[dielectric-dependent range-separated hybrid r2SCAN] Zr-substitutional Nb in freestanding ML 1T-ZrSe2 (remark: depends on the cell's size; such values missed their lab check): transition level above valence band (-1/-2) = 1.67 eV, transition level below conduction band (-1/-2) = 0.15 eV, transition level relative to the vacuum level (-1/-2) = -4.83 eV
[G0W0@r2SCAN + r2SCAN relaxation energies] GeSi3 (space group P-4m2), Li on Si's site, an ordered alloy, on the 2g site with 2 Si + 2 Ge neighbours at a mean 2.38 Å (remark: a charge may not be stable; not converged with the cell's size; not checked against measurements): transition level above valence band (-1/-2) = 0.86 eV
[DD-r2SCAN] β-Si3N4 (space group P63/m), Hg on Si's site, in its lowest form at each charge (remark: not checked against measurements): transition level above valence band (-1/-2) = 2.11 eV, pressure coefficient of the transition level's height above the valence band (-1/-2) = 12 meV/GPa, pressure coefficient of the transition level's depth below the conduction band (-1/-2) = 2 meV/GPa
[HSE06 hybrid DFT] N occupying the oxygen site in amorphous 1:2:1 In-Ga-Zn oxide, O site, d(Ga–O) = 1.82, 1.87 Å and d(In–O) = 2.08 Å in the defect-free cell (remark: a learned potential made the glass; not checked against measurements, and a related check on crystals missed; one site in one model): transition level above valence band (+1/-1) = 1.62 eV
[HSE06 hybrid DFT] S-substitutional P in freestanding ML 1T-HfS2 (remark: a charge is only barely stable; such values missed their lab check): transition level above valence band (+2/+1) = 0.04 eV, transition level below conduction band (+2/+1) = 2.14 eV, transition level relative to the vacuum level (+2/+1) = -7.01 eV
[G0W0@r2SCAN + r2SCAN+rVV10 relaxation energies] tungstenite (tungsten(IV) sulfide) (space group P63/mmc, hexagonal), interstitial N atom (remark: a lower state may be missing; not converged with the cell's size; not checked against measurements): transition level above valence band (0/-1) = 0.75 eV
[DD-RSH-CAM] BN (space group F-43m), interstitial P (remark: a lower state may be missing; the guest may have taken a host atom's site; this method missed its lab check): transition level above valence band (+3/+1) = 2.24 eV, transition level below conduction band (+3/+1) = 4.30 eV, transition level above valence band (+1/0) = 5.13 eV, transition level below conduction band (+1/0) = 1.41 eV, transition level above valence band (0/-1) = 6.01 eV, transition level below conduction band (0/-1) = 0.53 eV
[HSE06 hybrid DFT] AlSb (aluminium antimonide), substitutional Ni on the Al site (remark: spin-orbit coupling matters here, and is left out; may be too deep; less sure for a partly filled d or f shell; this method missed its lab check): transition level above valence band (0/-1) = 0.38 eV, transition level below conduction band (0/-1) = 1.37 eV, transition level above valence band (-1/-2) = 1.20 eV, transition level below conduction band (-1/-2) = 0.56 eV
[r2SCAN with HSE06 band edges] alpha-aluminum(III) oxide, interstitial As atom (remark: a lower state may be missing; the guest may have taken a host atom's site; an unsure finite-size correction; the host's gap may be too narrow): transition level above valence band (+5/+3) = 1.95 eV, transition level below conduction band (+5/+3) = 6.16 eV
[r2SCAN+rVV10 + spin-orbit coupling] double N substitution at adjacent upper and lower Se sites of an isolated 2H-WSe2 monolayer (remark: such values missed their lab check): transition level above valence band (0/-1) = 0.75 eV, transition level below conduction band (0/-1) = 0.66 eV, transition level relative to the vacuum level (0/-1) = -4.34 eV, transition level above valence band (-1/-2) = 1.24 eV, transition level below conduction band (-1/-2) = 0.17 eV, transition level relative to the vacuum level (-1/-2) = -3.85 eV
[G0W0@r2SCAN + r2SCAN relaxation energies] tetragonal rutile tin(IV) oxide, substitutional Ba on the Sn site (remark: the host's gap may be too narrow; the carriers probably lie mostly on the host's atoms; not converged with the cell's size; not checked against measurements): transition level above valence band (-1/-2) = 1.69 eV
[HSE06 hybrid DFT] B-ditantalum pentoxide, substitutional B on the Ta site (remark: the carriers may be the host's own; a charge may not be stable; the host's gap is unsure): transition level above valence band (+4/+3) = 0.44 eV, transition level below conduction band (+4/+3) = 4.32 eV
[r2SCAN+rVV10 with HSE06 band edges] gamma-InSe (space group R3m), interstitial W (remark: a lower state may be missing; spin-orbit coupling matters here, and is left out; less sure for a partly filled d or f shell; an unsure finite-size correction): transition level above valence band (+3/0) = 0.56 eV, transition level below conduction band (+3/0) = 0.60 eV
[r2SCAN meta-GGA] α-quartz silicon(IV) oxide, substitutional Os on the Si site, spin magnetic moments of 2 and 3 μB in charge states 0 and -1, respectively, metastable in charge state 0 (remark: this method missed its lab check): transition level above valence band (0/-1) = 3.82 eV, transition level below conduction band (0/-1) = 2.79 eV
[DD-PBE0 on r2SCAN geometries] additional cobalt atom in the amorphous CaMgSi2O6 matrix, cell average, taking the minimum-energy configuration from each cell (remark: not checked against measurements; a learned potential made the glass): transition level above valence band (+3/+2) = 1.89 eV, transition level above valence band (+2/+1) = 5.51 eV
[HISS] baddeleyite-type hafnium(IV) oxide, substitutional As on the O site, O site type: 4 × Hf at mean 2.20 Å, spin polarization 0 μB at q = +3 and 1 μB at q = +2, metastable minimum used for q = +2 (remark: it has rearranged away from the named sites; one charge is never the lowest (negative U); this method missed its lab check): transition level above valence band (+3/+2) = 4.44 eV, transition level below conduction band (+3/+2) = 2.14 eV